First-principles data

- surface reaction CHCO_ads → CH_ads + CO_ads over Ir(100): harmonic transition-state theory on rev-vdW-DF2 (remark: this method missed its lab check on barriers) log10 kf(200 °C) in s⁻¹ 8.6, log10 kf(300 °C) in s⁻¹ 9.5, log10 kf(400 °C) in s⁻¹ 10.1, log10 of the reverse rate coefficient in s⁻¹ per surface site at 300 °C, for unit coverages of the reacting species -2.8